Simulation summary

Cs2TeCl4I2 in I4/m, tetragonal was studied in PET-OMat-S (machine-learned potential) (remark: without LO-TO splitting), where its highest Γ-point phonon frequency equals 249 cm⁻¹. the Ta-Cu-Al compound TaCu6Al5 in Cmmm, orthorhombic (+2.4% biaxial strain parallel to (001)) was studied in PET-OMAD-S (machine-learned potential), where its volume per atom equals 13.6 Å³/atom. Ni4Pt4Cu in I4/mmm (-3% biaxial strain in the (110) plane) was studied in EAM (force field), where its total energy per atom referenced to zero strain equals 12.13 meV/atom and its average in-plane stress (σ_xx + σ_yy)/2 (tensile > 0) equals -5.516 GPa. Within optPBE-vdW, Lu2In2SeS5 in Cm, monoclinic (remark: doubtful: it includes the strain energy of another functional's geometry) is found to have a formation energy from the elements of -1.35 eV per atom.